Simulation summary

Formula	Space group	Case	Theory	Remark	Calculated E_gap [eV]	measured
face-centered cubic argon	-	-	HSE12	-	10.81	band gap 14.16 eV (solid, 4.2 K, exciton absorption series limit)
La2NiSn	Pnma	-	HSE06 hybrid DFT	-	0.00	-
Fe2IrRh3Pt3	Cm	-	HSE06 hybrid DFT	not the ground state	0.00	-
LaSi2 (lanthanum disilicide)	I4_1/amd	at the lattice parameters of CmSi2	DFT (PBEsol)	-	0.00	unstrained LaSi2 (tetragonal, I41/amd): band gap 0 eV (a metal, no gap)